Compound & Space group & System & Method & Remark & Result \\
\hline
AuCu5 & - & film with its surfaces parallel to the (001) planes, roughly 13 Å in thickness, a {111} face of the cubic parent, outermost copper substituted with zinc & PBEsol & doubtful & electronic DOS in a window of about ±0.2 eV centered on the Fermi energy 0.339 states/eV per atom \\
Mg2Cd4SeTe5 & Cm & - & PBEsol+D3(BJ) & - & computed Eg 1.0 eV \\